Computed values

V_O with added N near the a-ZrO₂/a-SiO₂ interface (at a depth of 0.3 Å in amorphous ZrO₂ from interface 1) was studied in HSE (remark: one site in one model), where its net spin magnetic moment in charge state 0 equals 1 μB, its nearest-neighbour distance of the N atom (N–Si), q = 0 equals 1.719 Å, its IAO charge on the nitrogen atom (q = 0) equals -0.78 e and its largest atomic Hirshfeld spin population, on N, charge state 0 equals 0.76 μB.
the gas-phase dissociative ionization e⁻ + Fe(CO)4(PMe3) → Fe(CO)4 + PMe3⁺ + 2 e⁻ was studied in PBE0-D3(BJ)//ωB97X-D3(BJ) (remark: not checked against measurements; the double hybrid and the other functionals disagree; a ground state's spin is unsure), where its thermochemical threshold at 0 K equals 9.66 eV.